Simulation summary

transition-state theory on HSE06-D3(BJ)//r²SCAN+rVV10 with a ωB97M-V cluster correction predicts that the etch step (*Si)SiF3 + Br(g) → *Si• + SiBrF3(g) (Br• breaking the last Si-Si back bond; once the site has reacted with 2 F2) on Si(110), with one F on each top Si atom (1.25 nm² cell) (remark: r2SCAN+rVV10 missed its lab check on barriers; a lower path may exist; semilocal DFT tends to lower or remove radicals' barriers) has a log10 k_ads→TS (s⁻¹) at 25 °C, adsorbed state as reactant of 0.0 and a log10 k_ads→TS (s⁻¹) at 250 °C, adsorbed state as reactant of 5.3.